Calculated properties

Formula	Space group	Theory	N(E$_F$) including spin-orbit coupling [per eV per atom]
Ba4Pt2Cl	R-3m	r2SCAN+rVV10	0.46
monoclinic TiCuRbTe$_2$Se	P2$_1$/m	r2SCAN+rVV10	0.13